DFT results

PtF6/SiH4 thermal ALD process for PtSi on Si-terminated PtSi(011) (b < a < c), doses: 10 Pa for 2 s then 100 Pa for 10 s, with 5 s purges by a mean-field microkinetic model on r2SCAN+rVV10//rev-vdW-DF2 (worse than guessing on published processes) (remark: this model missed its lab check; some by-products' volatility is assumed; saturation is unsure, as dense layers rebuild the surface; self-limited growth; the amount may depend on the film's assumed reach; the outcome rests on a by-product's vapour pressure, which is very unsure) => net growth per cycle (GPC) of Pt at 200 °C 4.6 atoms/nm², net growth per cycle (GPC) of Si at 200 °C 4.6 atoms/nm²